DFT results

PET-OMat-S (machine-learned potential) predicts that Cs₂CdO₂ [I4/mmm] has a lowest q = 0 optical phonon frequency ν_opt (minus sign if imaginary) of 50.63 cm^-1.
PET-OMat-S (machine-learned potential) gives Be₃Zn₂S₃Se₂ [R3m] a lowest q = 0 optical phonon frequency ν_opt (minus sign if imaginary) of 46.07 cm^-1.
DFT-r2SCAN gives Ga7P4As3 [R3m] (on the lattice of Al7P4As3) a lowest q = 0 optical phonon frequency ν_opt (minus sign if imaginary) of 41.19 cm^-1, an average high-frequency dielectric constant of 10.29 and a directionally averaged long-wavelength refractive index of 3.208.
MACE-MPA-0 (machine-learned potential) gives Zr2OS [P63/mmc] a lowest q = 0 optical phonon frequency ν_opt (minus sign if imaginary) of 64.03 cm^-1.